Relaxed structures from a DFT study of a Si vacancy near the interface of SiO2 on relaxed Si0.25Ge0.75(001)

They can include metastable forms and reference structures, such as a clean host or a free molecule. Learned potentials proposed many of the starting structures, and made any amorphous part.

A periodic cell (Ge70H4O72Si65, charge -4), relaxed in r2SCAN:
211
Lattice="11.2212 0 0 0 11.2212 0 0.0683 0.5976 30.4881" pbc="T T T"
O 10.583 5.585 0.152
O 11.134 0.328 0.305
O 3.557 11.104 0.431
Ge 6.663 1.148 0.545
O 5.357 9.277 0.481
Ge 1.715 7.443 0.599
Si 4.887 4.88 0.737
Si 6.731 6.413 0.688
Si 0.974 1.482 0.793
Si 9.653 4.488 0.927
Si 10.11 10.382 0.87
Si 5.89 8.333 1.739
Si 2.745 0.358 1.822
Ge 5.637 2.939 1.915
Ge 2.949 5.756 1.875
Ge 0.081 8.65 2.011
Ge 8.339 0.149 2.052
Ge 11.062 3.012 2.126
Ge 8.285 5.727 2.338
Ge 4.152 1.586 3.332
Ge 4.3 7.223 3.309
Ge 7.027 9.789 3.349
Ge 1.46 4.387 3.363
Ge 1.562 10.023 3.366
Ge 9.697 1.577 3.545
Ge 9.841 7.238 3.456
Ge 6.979 4.163 3.602
Ge 5.549 11.273 4.72
Ge 11.204 0.093 4.774
Si 2.789 2.951 4.79
Ge 5.529 5.693 4.803
Ge 11.228 5.739 4.82
Si 2.873 8.581 4.765
Si 8.434 8.556 4.865
Si 8.404 2.905 5.005
Ge 6.969 1.446 6.228
Ge 1.393 1.531 6.178
Si 4.14 4.306 6.207
Si 9.822 4.324 6.246
Ge 7.018 7.094 6.19
Ge 1.438 7.189 6.174
Si 4.185 9.917 6.193
Si 9.812 9.921 6.216
Ge 5.537 2.888 7.609
Ge 11.183 2.901 7.613
Ge 2.769 5.703 7.609
Ge 8.395 5.667 7.629
Ge 5.566 8.509 7.574
Ge 11.185 8.515 7.627
Ge 2.783 11.283 7.595
Ge 8.401 11.271 7.636
Ge 1.37 4.28 9.046
Ge 4.168 7.114 9.045
Ge 6.982 9.854 9.047
Ge 4.152 1.477 9.063
Ge 9.775 1.493 9.067
Ge 6.994 4.233 9.074
Ge 9.753 7.104 9.07
Ge 1.393 9.883 9.085
Si 2.772 2.895 10.431
Si 8.382 2.836 10.496
Ge 11.131 5.632 10.462
Ge 5.55 5.663 10.46
Si 2.784 8.474 10.483
Si 8.342 8.482 10.464
Ge 5.56 11.252 10.473
Ge 11.147 11.262 10.503
Ge 1.394 1.508 11.846
Si 4.14 4.244 11.809
Ge 1.352 7.045 11.837
Si 9.708 9.827 11.847
Ge 7.016 1.399 11.918
Si 9.723 4.24 11.864
Ge 6.967 7.077 11.888
Si 4.186 9.835 11.868
Ge 5.582 2.916 13.193
Ge 2.74 5.582 13.236
Ge 11.025 8.363 13.193
Ge 2.817 11.273 13.222
Ge 11.138 2.873 13.262
Ge 8.399 5.67 13.292
Ge 5.504 8.429 13.351
Ge 8.333 11.073 13.403
Ge 1.269 9.832 14.446
Ge 4.248 1.504 14.646
Ge 9.739 1.443 14.677
Ge 1.353 4.215 14.749
Ge 6.849 4.366 14.703
Ge 4.061 6.97 14.726
Ge 9.556 7.198 14.842
Ge 6.989 9.563 15.003
Si 2.58 8.475 15.915
Si 8.332 2.931 15.951
Ge 11.151 11.16 16.021
Si 2.739 2.729 16.096
Ge 11.169 5.772 16.067
Ge 5.659 11.276 16.111
Ge 5.627 5.89 16.274
Si 8.012 8.378 17.074
Ge 3.639 10.255 17.079
Si 1.893 0.719 17.192
Si 4.177 4.241 17.253
Si 0.76 7.75 17.27
Si 10.165 9.392 17.32
Si 7.196 1.507 17.402
Ge 9.772 4.236 17.381
O 8.134 6.916 17.911
H 10.66 3.224 18.126
O 7.028 9.127 18.294
O 8.422 0.929 18.401
Si 5.463 2.66 18.454
O 3.256 5.031 18.456
H 3.776 9.85 18.549
O 1.805 0.755 18.885
O 4.326 1.536 18.882
Si 8.797 5.799 18.875
O 1.064 7.617 18.921
O 10.043 10.06 18.872
Si 9.115 11.211 19.52
Si 2.939 1.577 19.694
Si 2.357 4.607 19.717
O 0.837 5.139 19.671
O 9.924 6.602 19.769
O 2.294 3.029 19.884
O 5.942 3.264 19.907
Si 0.299 6.64 19.949
Si 6.87 9.364 19.868
O 7.849 5.108 20.032
O 5.338 9.742 20.344
O 7.871 10.554 20.356
O 10.08 0.818 20.572
Si 6.6 4.425 20.778
O 7.238 8.059 20.811
O 5.52 5.595 21.022
O 2.935 5.184 21.12
O 3.882 7.623 21.11
O 3.34 1.091 21.183
O 0.651 7.103 21.467
Si 4.492 9.053 21.55
Si 4.133 6.11 21.615
Si 10.721 11.605 21.996
O 3.254 9.916 22.115
O 6.949 3.689 22.197
O 10.255 10.08 22.225
O 1.108 11.585 22.2
Si 7.019 8.038 22.414
Si 2.711 11.426 22.351
O 5.584 8.747 22.737
O 7.081 6.551 23.034
Si 0.468 6.893 23.04
O 10.127 1.344 23.153
O 4.181 6.023 23.237
O 8.157 8.86 23.173
O 11.028 5.456 23.394
Si 9.686 9.21 23.438
Si 6.643 3.182 23.699
O 10.651 7.956 23.651
O 3.247 0.667 23.811
O 1.863 7.063 23.836
O 5.317 2.276 23.911
O 7.832 2.194 24.159
Si 9.407 2.026 24.418
Si 3.196 6.41 24.46
O 6.546 4.521 24.63
Si 7.215 6.001 24.552
O 10.027 3.473 24.665
Si 10.203 5.057 24.726
Si 4.237 1.466 24.814
O 9.641 10.016 24.806
O 8.792 5.834 24.859
O 2.858 5.089 25.316
O 3.921 7.482 25.425
O 3.35 2.551 25.605
O 6.527 7.076 25.563
O 9.645 1.167 25.769
O 4.899 11.705 25.943
O 11.08 5.398 26.032
Si 10.177 10.883 26.016
O 0.581 10.843 26.059
Si 3.321 3.962 26.373
Si 5.227 7.672 26.369
O 5.277 9.245 26.772
O 4.746 4.312 27.033
O 2.939 10.509 27.195
Si 4.559 10.659 27.166
O 9.607 10.242 27.381
Si 1.453 11.077 27.416
O 2.298 3.862 27.593
Si 10.834 5.166 27.612
O 1.399 1.43 27.717
O 5.107 6.809 27.729
O 9.321 5.628 27.941
O 11.03 3.598 28.032
Si 5.323 5.265 28.211
Si 1.249 2.903 28.344
O 6.884 4.85 28.295
O 0.697 6.086 28.385
O 0.704 10.279 28.606
O 5.016 11.156 28.649
Si 10.381 9.747 28.721
O 10.467 8.152 28.865
Si 8.16 5.485 29.061
O 4.59 5.065 29.628
Si 0.268 7.096 29.601
O 7.673 6.899 29.71
H 7.412 2.285 29.774
O 1.564 2.839 29.913
O 9.567 10.367 29.954
O 8.73 4.486 30.22
Si 5.097 11.321 30.311
H 2.753 9.049 30.459

A periodic cell (Ge70H4O72Si65, charge -4), relaxed in r2SCAN:
211
Lattice="11.2212 0 0 0 11.2212 0 0.0683 0.5976 30.4881" pbc="T T T"
O 10.581 5.591 0.146
O 11.134 0.324 0.306
O 3.559 11.102 0.43
Ge 6.666 1.145 0.544
O 5.36 9.275 0.481
Ge 1.715 7.441 0.596
Si 4.894 4.881 0.736
Si 6.738 6.413 0.681
Si 0.976 1.477 0.791
Si 9.658 4.488 0.922
Si 10.111 10.376 0.869
Si 5.893 8.329 1.737
Si 2.747 0.354 1.821
Ge 5.64 2.937 1.913
Ge 2.951 5.753 1.869
Ge 0.082 8.646 2.011
Ge 8.341 0.145 2.051
Ge 11.067 3.011 2.12
Ge 8.287 5.724 2.334
Ge 4.154 1.584 3.33
Ge 4.302 7.22 3.305
Ge 7.029 9.785 3.348
Ge 1.464 4.386 3.361
Ge 1.564 10.02 3.365
Ge 9.701 1.575 3.541
Ge 9.842 7.234 3.456
Ge 6.982 4.162 3.599
Ge 5.551 11.27 4.719
Si 2.791 2.949 4.789
Ge 5.531 5.691 4.8
Ge 11.23 5.735 4.819
Si 2.874 8.578 4.764
Ge 11.207 11.312 4.773
Si 8.435 8.553 4.864
Si 8.407 2.902 5.002
Ge 6.972 1.444 6.225
Ge 1.396 1.529 6.177
Si 4.143 4.303 6.206
Si 9.824 4.321 6.245
Ge 7.019 7.09 6.189
Ge 1.44 7.186 6.173
Si 4.186 9.914 6.191
Si 9.815 9.919 6.214
Ge 5.54 2.885 7.607
Ge 11.185 2.899 7.612
Ge 2.772 5.701 7.608
Ge 8.397 5.664 7.629
Ge 5.569 8.507 7.573
Ge 11.187 8.513 7.625
Ge 2.786 11.28 7.595
Ge 8.404 11.268 7.634
Ge 1.373 4.279 9.045
Ge 4.171 7.112 9.045
Ge 6.984 9.852 9.046
Ge 4.155 1.476 9.062
Ge 9.777 1.49 9.066
Ge 6.996 4.23 9.073
Ge 9.755 7.102 9.068
Ge 1.395 9.88 9.084
Si 2.775 2.893 10.43
Si 8.385 2.833 10.496
Ge 11.134 5.63 10.461
Ge 5.552 5.661 10.459
Si 2.786 8.472 10.483
Si 8.344 8.48 10.464
Ge 5.563 11.25 10.472
Ge 11.15 11.26 10.502
Ge 1.397 1.506 11.845
Si 4.143 4.242 11.809
Ge 1.354 7.043 11.836
Si 9.711 9.825 11.847
Ge 7.018 1.396 11.917
Si 9.726 4.239 11.863
Ge 6.97 7.075 11.887
Si 4.189 9.834 11.867
Ge 5.585 2.914 13.193
Ge 2.743 5.581 13.235
Ge 11.028 8.362 13.193
Ge 2.821 11.273 13.221
Ge 11.142 2.872 13.262
Ge 8.401 5.668 13.292
Ge 5.507 8.427 13.35
Ge 8.337 11.072 13.402
Ge 1.273 9.832 14.445
Ge 4.252 1.502 14.647
Ge 9.742 1.442 14.677
Ge 1.358 4.214 14.749
Ge 6.852 4.365 14.705
Ge 4.065 6.968 14.726
Ge 9.559 7.196 14.842
Ge 6.993 9.561 15.001
Si 2.583 8.475 15.914
Si 8.336 2.93 15.951
Ge 11.155 11.16 16.02
Si 2.745 2.729 16.097
Ge 11.172 5.769 16.066
Ge 5.662 11.271 16.11
Ge 5.629 5.891 16.277
Si 8.017 8.375 17.072
Ge 3.641 10.254 17.08
Si 1.898 0.72 17.191
Si 4.18 4.243 17.259
Si 0.764 7.748 17.268
Si 10.169 9.391 17.32
Si 7.199 1.502 17.398
Ge 9.776 4.233 17.382
O 8.136 6.912 17.908
H 10.665 3.221 18.126
O 7.034 9.124 18.294
O 8.424 0.926 18.401
Si 5.47 2.659 18.453
O 3.258 5.029 18.465
H 3.78 9.849 18.55
O 1.806 0.761 18.884
O 4.326 1.541 18.88
Si 8.802 5.798 18.874
O 1.07 7.616 18.918
O 10.05 10.059 18.871
Si 9.12 11.21 19.519
Si 2.942 1.579 19.695
Si 2.358 4.608 19.727
O 0.839 5.142 19.681
O 9.928 6.606 19.764
O 2.296 3.029 19.897
O 5.966 3.247 19.907
Si 0.302 6.645 19.949
Si 6.878 9.359 19.868
O 7.858 5.105 20.034
O 5.346 9.737 20.345
O 7.879 10.549 20.357
O 10.086 0.819 20.57
Si 6.61 4.416 20.777
O 7.246 8.052 20.808
O 5.52 5.578 21.007
O 2.934 5.189 21.13
O 3.899 7.618 21.125
O 3.346 1.085 21.18
O 0.646 7.121 21.465
Si 4.145 6.101 21.62
Si 4.508 9.05 21.557
Si 10.729 11.606 21.992
O 3.269 9.913 22.123
O 6.956 3.687 22.201
O 10.25 10.086 22.225
O 1.116 11.572 22.195
Si 7.032 8.025 22.413
Si 2.72 11.422 22.351
O 5.607 8.752 22.741
O 7.071 6.535 23.028
Si 0.485 6.908 23.04
O 10.148 1.354 23.149
O 4.206 6.004 23.243
O 8.186 8.817 23.174
O 11.03 5.478 23.39
Si 9.702 9.213 23.446
Si 6.655 3.175 23.702
O 10.703 7.99 23.677
O 3.252 0.669 23.811
O 1.891 7.054 23.816
O 5.321 2.282 23.917
O 7.835 2.167 24.148
Si 9.414 2.031 24.409
Si 3.214 6.4 24.457
O 10.001 3.494 24.64
O 6.581 4.51 24.64
Si 7.224 6.001 24.551
Si 10.204 5.073 24.719
Si 4.242 1.466 24.815
O 9.624 10.039 24.802
O 8.804 5.868 24.855
O 2.864 5.085 25.317
O 3.929 7.478 25.423
O 3.352 2.547 25.609
O 6.531 7.073 25.561
O 9.67 1.186 25.767
O 4.905 11.703 25.942
O 11.087 5.389 26.027
Si 10.181 10.894 26.013
O 0.584 10.834 26.052
Si 3.326 3.959 26.375
Si 5.233 7.67 26.368
O 5.282 9.243 26.771
O 4.751 4.308 27.033
O 2.943 10.506 27.19
Si 4.563 10.657 27.164
O 9.61 10.255 27.378
Si 1.456 11.073 27.408
O 2.302 3.861 27.595
Si 10.839 5.161 27.608
O 1.401 1.429 27.703
O 5.112 6.806 27.728
O 9.325 5.623 27.934
O 11.034 3.594 28.03
Si 5.328 5.262 28.21
Si 1.252 2.898 28.34
O 6.889 4.846 28.294
O 0.7 6.084 28.381
O 0.707 10.282 28.602
O 5.018 11.152 28.648
Si 10.384 9.75 28.715
O 10.472 8.154 28.85
Si 8.166 5.483 29.057
O 4.595 5.062 29.627
Si 0.268 7.097 29.593
O 7.682 6.899 29.704
H 7.417 2.282 29.773
O 1.568 2.826 29.908
O 9.57 10.361 29.952
O 8.736 4.484 30.215
Si 5.099 11.318 30.31
H 2.752 9.052 30.461

A periodic cell (Ge70H4O72Si65, charge -2), relaxed in r2SCAN:
211
Lattice="11.2212 0 0 0 11.2212 0 0.0683 0.5976 30.4881" pbc="T T T"
H 2.688 8.43 0.04
O 10.562 5.578 0.173
O 11.148 0.286 0.361
O 3.569 11.086 0.447
Ge 6.671 1.13 0.521
O 5.374 9.262 0.459
Ge 1.696 7.405 0.586
Si 4.81 4.816 0.712
Si 0.977 1.472 0.787
Si 6.694 6.367 0.776
Si 10.097 10.341 0.847
Si 9.634 4.473 0.933
Si 5.87 8.348 1.745
Si 2.752 0.347 1.826
Ge 5.648 2.899 1.929
Ge 2.922 5.761 1.924
Ge 0.085 8.613 2.021
Ge 8.339 0.132 2.054
Ge 11.053 2.993 2.121
Ge 8.297 5.699 2.379
Ge 4.302 7.218 3.332
Ge 4.161 1.555 3.352
Ge 1.449 4.35 3.378
Ge 7.035 9.771 3.364
Ge 1.571 10 3.355
Ge 9.708 1.544 3.541
Ge 9.851 7.218 3.478
Ge 6.984 4.131 3.621
Ge 5.565 11.25 4.734
Si 2.807 2.933 4.804
Ge 0.014 5.718 4.833
Ge 5.548 5.677 4.844
Si 2.89 8.565 4.782
Ge 0.013 11.297 4.8
Si 8.45 8.54 4.882
Si 8.412 2.869 5.017
Ge 6.98 1.416 6.243
Ge 1.414 1.52 6.195
Si 4.151 4.286 6.229
Ge 7.042 7.077 6.208
Ge 1.455 7.158 6.179
Si 4.205 9.897 6.204
Si 9.83 9.907 6.23
Si 9.831 4.3 6.25
Ge 5.558 2.87 7.618
Ge 11.206 2.892 7.629
Ge 2.79 5.689 7.624
Ge 5.598 8.5 7.592
Ge 11.213 8.505 7.629
Ge 2.808 11.279 7.612
Ge 8.427 11.258 7.65
Ge 8.425 5.655 7.654
Ge 4.199 7.099 9.047
Ge 4.175 1.469 9.076
Ge 9.802 1.482 9.076
Ge 7.016 4.21 9.084
Ge 1.391 4.272 9.057
Ge 9.784 7.099 9.075
Ge 7.012 9.845 9.061
Ge 1.416 9.872 9.089
Si 2.794 2.888 10.438
Si 8.414 2.82 10.512
Ge 11.158 5.628 10.469
Ge 5.582 5.655 10.463
Si 2.823 8.469 10.476
Si 8.375 8.477 10.471
Ge 5.591 11.243 10.482
Ge 11.179 11.26 10.506
Si 4.173 4.232 11.808
Ge 1.4 7.034 11.819
Si 9.748 9.82 11.844
Ge 7.042 1.374 11.935
Ge 1.42 1.504 11.853
Si 9.746 4.239 11.868
Ge 7 7.067 11.888
Si 4.211 9.832 11.87
Ge 5.614 2.913 13.197
Ge 2.775 5.576 13.235
Ge 11.089 8.362 13.163
Ge 2.848 11.273 13.225
Ge 11.166 2.877 13.261
Ge 8.432 5.673 13.296
Ge 5.524 8.411 13.346
Ge 8.385 11.065 13.425
Ge 1.296 9.838 14.444
Ge 4.275 1.504 14.644
Ge 9.766 1.457 14.685
Ge 1.373 4.22 14.748
Ge 6.872 4.374 14.702
Ge 4.077 6.966 14.733
Ge 9.612 7.234 14.792
Ge 6.986 9.557 15.001
Si 8.348 2.942 15.948
Si 2.6 8.481 15.916
Ge 11.179 5.79 16.048
Ge 11.175 11.17 16.015
Si 2.76 2.73 16.087
Ge 5.681 11.285 16.116
Ge 5.638 5.883 16.276
Si 8.011 8.463 17.113
Ge 3.664 10.257 17.077
Si 1.919 0.723 17.188
Si 4.18 4.247 17.255
Si 0.777 7.756 17.271
Si 10.188 9.414 17.332
Si 7.209 1.524 17.403
Ge 9.77 4.268 17.366
O 8.126 6.964 17.851
H 10.654 3.267 18.126
O 7.015 9.179 18.301
O 8.436 0.941 18.388
O 3.24 5.045 18.428
Si 5.469 2.671 18.46
H 3.808 9.851 18.543
Si 8.776 5.843 18.839
O 1.818 0.76 18.872
O 4.332 1.545 18.873
O 1.076 7.62 18.915
O 10.055 10.084 18.874
Si 9.122 11.236 19.525
O 0.818 5.144 19.641
Si 2.945 1.59 19.69
Si 2.342 4.621 19.696
O 9.914 6.641 19.716
O 2.295 3.041 19.856
O 5.959 3.273 19.904
Si 0.288 6.646 19.933
Si 6.856 9.405 19.884
O 7.824 5.155 19.989
O 5.324 9.78 20.347
O 7.873 10.584 20.355
O 10.081 0.847 20.571
Si 6.599 4.453 20.768
O 7.218 8.084 20.798
O 5.504 5.606 21.009
O 2.917 5.207 21.093
O 3.874 7.641 21.086
O 3.338 1.109 21.179
O 0.623 7.09 21.456
Si 4.473 9.071 21.542
Si 4.116 6.128 21.597
Si 10.715 11.627 21.997
O 3.227 9.927 22.098
O 6.957 3.721 22.188
O 10.254 10.097 22.211
O 1.101 11.615 22.197
Si 2.701 11.441 22.343
Si 6.999 8.059 22.405
O 5.561 8.76 22.73
O 7.068 6.571 23.021
Si 0.442 6.894 23.031
O 8.135 8.893 23.148
O 10.113 1.355 23.157
O 4.155 6.041 23.221
O 11.014 5.456 23.403
Si 9.669 9.222 23.413
O 10.615 7.954 23.625
Si 6.63 3.202 23.684
O 3.245 0.666 23.804
O 1.835 7.078 23.827
O 5.302 2.296 23.897
O 7.815 2.214 24.156
Si 9.388 2.034 24.42
Si 3.168 6.419 24.444
Si 7.194 6.014 24.536
O 6.517 4.539 24.617
O 10.013 3.477 24.688
Si 10.177 5.062 24.726
Si 4.229 1.478 24.797
O 9.627 10.017 24.788
O 8.766 5.839 24.857
O 2.824 5.094 25.299
O 3.894 7.478 25.426
O 3.326 2.548 25.595
O 6.507 7.087 25.555
O 9.621 1.166 25.77
O 4.892 11.721 25.937
O 11.031 5.412 26.049
Si 10.158 10.883 25.996
O 0.563 10.838 26.051
Si 3.283 3.963 26.347
Si 5.206 7.679 26.352
O 5.254 9.249 26.77
O 4.708 4.313 27.017
Si 4.547 10.671 27.146
O 2.928 10.53 27.203
O 9.592 10.224 27.36
Si 1.432 11.076 27.403
O 2.261 3.859 27.577
Si 10.791 5.168 27.62
O 1.346 1.425 27.723
O 5.1 6.815 27.723
O 9.288 5.652 27.995
O 10.991 3.606 28.057
Si 5.295 5.266 28.176
Si 1.215 2.903 28.331
O 6.849 4.828 28.308
O 0.668 6.08 28.393
O 0.692 10.26 28.597
O 5.012 11.16 28.642
Si 10.365 9.743 28.694
O 10.434 8.152 28.903
Si 8.11 5.468 29.085
O 4.558 5.067 29.604
Si 0.23 7.078 29.598
H 7.433 2.283 29.767
O 7.561 6.849 29.78
O 1.545 2.827 29.906
O 9.549 10.375 29.928
O 8.688 4.476 30.249
Si 5.093 11.306 30.288

A periodic cell (Ge70H4O72Si65, charge -2), relaxed in r2SCAN:
211
Lattice="11.2212 0 0 0 11.2212 0 0.0683 0.5976 30.4881" pbc="T T T"
H 2.687 8.432 0.034
O 10.555 5.587 0.166
O 11.148 0.287 0.358
O 3.57 11.087 0.443
Ge 6.671 1.131 0.517
O 5.374 9.263 0.455
Ge 1.694 7.406 0.578
Si 4.809 4.816 0.708
Si 0.978 1.472 0.782
Si 6.694 6.367 0.771
Si 10.097 10.341 0.842
Si 9.635 4.478 0.928
Si 5.871 8.349 1.741
Si 2.752 0.348 1.822
Ge 5.648 2.9 1.925
Ge 2.921 5.763 1.919
Ge 8.339 0.133 2.05
Ge 0.084 8.614 2.016
Ge 11.055 2.997 2.115
Ge 8.297 5.7 2.376
Ge 4.161 1.556 3.348
Ge 4.302 7.219 3.327
Ge 1.45 4.352 3.374
Ge 7.035 9.773 3.36
Ge 1.571 10.001 3.351
Ge 9.709 1.546 3.534
Ge 9.85 7.22 3.474
Ge 6.983 4.132 3.617
Ge 5.565 11.251 4.73
Si 2.807 2.934 4.8
Ge 0.014 5.72 4.829
Ge 5.547 5.678 4.839
Si 2.89 8.567 4.778
Ge 0.013 11.3 4.795
Si 8.45 8.542 4.878
Si 8.413 2.87 5.012
Ge 6.98 1.418 6.239
Ge 1.414 1.522 6.191
Si 4.151 4.288 6.225
Si 9.83 4.301 6.246
Ge 7.041 7.079 6.204
Ge 1.455 7.16 6.175
Si 4.204 9.899 6.2
Si 9.83 9.909 6.226
Ge 5.558 2.872 7.615
Ge 11.205 2.894 7.625
Ge 2.789 5.691 7.621
Ge 5.597 8.502 7.588
Ge 11.213 8.508 7.625
Ge 2.807 11.281 7.608
Ge 8.427 11.26 7.646
Ge 8.425 5.657 7.65
Ge 4.198 7.101 9.044
Ge 4.176 1.471 9.072
Ge 9.801 1.483 9.072
Ge 7.017 4.212 9.081
Ge 1.391 4.274 9.054
Ge 9.785 7.101 9.071
Ge 7.012 9.847 9.057
Ge 1.416 9.874 9.085
Si 2.795 2.89 10.434
Si 8.414 2.822 10.509
Ge 11.158 5.63 10.466
Ge 5.582 5.657 10.459
Si 2.823 8.47 10.474
Si 8.375 8.479 10.467
Ge 5.591 11.245 10.479
Ge 11.18 11.262 10.503
Ge 1.422 1.505 11.849
Si 4.173 4.234 11.806
Ge 1.399 7.036 11.817
Si 9.748 9.822 11.841
Ge 7.042 1.376 11.932
Si 9.747 4.24 11.865
Ge 7.001 7.069 11.884
Si 4.212 9.834 11.867
Ge 5.615 2.914 13.195
Ge 2.776 5.579 13.232
Ge 11.088 8.364 13.162
Ge 2.849 11.275 13.222
Ge 11.168 2.878 13.257
Ge 8.432 5.674 13.293
Ge 5.525 8.412 13.342
Ge 8.385 11.067 13.422
Ge 1.298 9.84 14.441
Ge 4.278 1.505 14.643
Ge 9.768 1.459 14.682
Ge 1.377 4.221 14.745
Ge 6.872 4.376 14.7
Ge 4.079 6.968 14.73
Ge 9.611 7.233 14.791
Ge 6.987 9.558 14.998
Si 8.351 2.944 15.946
Si 2.603 8.484 15.913
Ge 11.181 5.79 16.045
Ge 11.178 11.172 16.012
Si 2.764 2.733 16.086
Ge 5.682 11.283 16.114
Ge 5.638 5.886 16.275
Si 8.014 8.463 17.11
Ge 3.665 10.259 17.077
Si 1.921 0.726 17.186
Si 4.181 4.251 17.259
Si 0.78 7.757 17.266
Si 10.191 9.415 17.329
Si 7.211 1.522 17.396
Ge 9.773 4.269 17.365
O 8.127 6.964 17.849
H 10.657 3.267 18.125
O 7.019 9.18 18.298
O 8.436 0.94 18.384
O 3.24 5.047 18.432
Si 5.474 2.672 18.457
H 3.81 9.852 18.543
Si 8.78 5.845 18.837
O 1.819 0.767 18.87
O 4.332 1.55 18.871
O 1.081 7.623 18.91
O 10.059 10.085 18.87
Si 9.126 11.237 19.521
O 0.819 5.151 19.649
Si 2.946 1.594 19.689
Si 2.343 4.626 19.702
O 9.917 6.649 19.71
O 2.297 3.046 19.863
O 5.983 3.261 19.9
Si 0.29 6.655 19.932
Si 6.862 9.404 19.881
O 7.834 5.155 19.992
O 5.331 9.779 20.346
O 7.878 10.583 20.353
O 10.086 0.851 20.564
Si 6.608 4.447 20.765
O 7.225 8.082 20.794
O 5.503 5.594 20.991
O 2.917 5.214 21.099
O 3.891 7.64 21.1
O 3.342 1.107 21.175
O 0.618 7.114 21.451
Si 4.487 9.073 21.547
Si 4.128 6.123 21.599
Si 10.721 11.631 21.99
O 3.24 9.928 22.103
O 6.96 3.722 22.19
O 10.247 10.106 22.206
O 1.106 11.607 22.189
Si 2.707 11.44 22.34
Si 7.009 8.051 22.401
O 5.582 8.771 22.732
O 7.053 6.56 23.014
Si 0.46 6.914 23.029
O 10.129 1.367 23.149
O 4.179 6.024 23.223
O 8.164 8.851 23.151
O 11.018 5.482 23.398
Si 9.685 9.229 23.418
Si 6.64 3.198 23.686
O 10.668 7.994 23.652
O 3.247 0.671 23.801
O 1.865 7.074 23.806
O 5.303 2.306 23.902
O 7.816 2.192 24.143
Si 9.393 2.043 24.407
Si 3.186 6.41 24.438
Si 7.201 6.018 24.532
O 6.55 4.532 24.627
O 9.987 3.501 24.656
Si 10.177 5.081 24.716
Si 4.231 1.48 24.797
O 8.777 5.877 24.847
O 9.61 10.048 24.779
O 2.828 5.09 25.294
O 3.903 7.473 25.423
O 3.325 2.544 25.6
O 6.512 7.087 25.552
O 9.646 1.191 25.766
O 4.896 11.72 25.933
O 11.034 5.405 26.044
O 0.567 10.835 26.042
Si 10.162 10.899 25.989
Si 3.284 3.961 26.346
Si 5.212 7.678 26.351
O 5.257 9.249 26.768
O 4.71 4.313 27.014
Si 4.55 10.67 27.142
O 2.93 10.53 27.198
O 9.594 10.241 27.354
Si 1.434 11.076 27.394
O 2.261 3.862 27.575
Si 10.791 5.165 27.615
O 1.348 1.426 27.711
O 5.106 6.815 27.722
O 9.287 5.65 27.989
O 10.991 3.604 28.055
Si 5.297 5.265 28.174
Si 1.216 2.902 28.326
O 6.849 4.824 28.308
O 0.665 6.08 28.388
O 0.694 10.264 28.59
O 5.013 11.16 28.639
Si 10.366 9.749 28.685
O 10.435 8.157 28.887
Si 8.111 5.467 29.081
O 4.557 5.067 29.6
Si 0.227 7.083 29.59
H 7.433 2.285 29.764
O 7.562 6.848 29.776
O 1.548 2.822 29.9
O 9.55 10.375 29.922
O 8.691 4.476 30.245
Si 5.093 11.307 30.284
